Q: What does optB86b-vdW on r2SCAN geometries give for K on the Nb site in Nb2N (P-31m) (element-rich limits at μi = μi(pure element) or where a vacancy formation energy reaches zero, other compounds neglected) (remark: not checked against measurements)?
A: The defect formation energy of dissolved K, Nb-rich chemical potentials, bulk K reference is 5.10 eV and the defect formation energy of dissolved K, N-rich chemical potentials, bulk K reference is 3.53 eV.